Au2PtSc3 in P4/mmm, #123; r²SCAN; calculated energy gap 0.00 eV
Fe13Ge3 in Pm-3m, #221, +3% uniaxial deformation along [111], cell otherwise fixed; HSE12s; calculated energy gap 0.00 eV